Calculated properties

Task: estimate the PBE0@PBE result for K3B2Nb3O12 (P31m) (+2.4% biaxial strain in the (0001) plane).
Answer: theoretical smallest direct gap 4.652 eV

Task: estimate the HSE06@PBE result for Sn4Se5S3 (Cm) (+3% uniaxial strain along [001]).
Answer: theoretical smallest direct gap 1.472 eV

Task: estimate the PBE result for Hf2ZrSiO8 (Amm2).
Answer: theoretical smallest direct gap 3.690 eV

Task: estimate the PBEsol result for K5NaSe3 (P-62m).
Answer: theoretical smallest direct gap 1.127 eV

Task: estimate the HSE06@PBE result for ordered Hf₀.₅Zr₀.₅O₂ (Pc).
Answer: theoretical smallest direct gap 5.789 eV

Q: What does HSE06 give for an atomically thin sheet of CdCl₂ (ε_yy = +3%, other strain components zero, y in-plane and ⊥ shortest lattice vector)?
A: The theoretical smallest direct gap is 5.206 eV.

Q: What does HSE06@PBE give for an atomically thin sheet of HfZrP₂I₂?
A: The theoretical smallest direct gap is 2.830 eV.

Task: estimate the PBE result for an atomically thin sheet of SbInSeTe₂.
Answer: theoretical smallest direct gap 0.682 eV